First-principles data

We ran r2SCAN on Hf2W3Mn in R-3m and found that its calculated energy band gap is 0.00 eV.